hydroxyl-terminated α-Al$_2$O$_3$(0001) (15.3 μ-OH/nm²), band of the O-H stretch of weakly hydrogen-bonded OH bonded to two Al (the higher in wavenumber of 2 such; one mode per cell) at the reacting site before the step O-H* + O-SiMe2(NMe2)* → (O)2SiMe2* + HNMe2 (earlier: SiMe2(NMe2)2 binds at O-H and loses NMe2 as HNMe2), 1.4 nm² cell by rev-vdW-DF2 (remark: not checked against measurements) => integrated IR absorption intensity per cell, polarised along the surface normal 34 km/mol
K-doped antipolar orthorhombic Pbca ZrO$_2$ with 6.25% K on the cation sites and 4.69% charge-compensating O vacancies on the O sites, stress-free, one quasi-random Zr30K2O61 cell by r2SCAN+rVV10 (remark: not checked against measurements; a more distorted form of the stress-free polar phase is lower) => energy above the polar orthorhombic phase (Pca2_1) -23.2 meV per formula unit
TS3 of NH$_2$O⁻ attack on the Si-Si bond of the silicon cluster model SiH$_2$(OH)-SiH$_3$ in aqueous solution, 3 further explicit waters, etchant at 1 mol/L, associative path; at this point: H transfer by ωB97M-V/SMD//B3LYP-D4 => central Si atomic charge (IAO) 1.33 e, leaving Si atom charge (IAO) -0.05 e
SiH$_2$Cl$_2$* → SiH$_2$Cl* + Cl* on CoSi(100) (Co/Si-terminated) with 2.6 nm⁻² of preadsorbed acetylacetonate, 1.56 nm² cell, acac: acetylacetonate by RPBE//rev-vdW-DF2 (remark: the barrier may be too low, as DFT didn't follow the whole path; it binds differently on the clean surface; the clean surface's cell may differ in width) => ΔE$_{TS}$ relative to the clean surface (gas-phase reference for both) 2.03 eV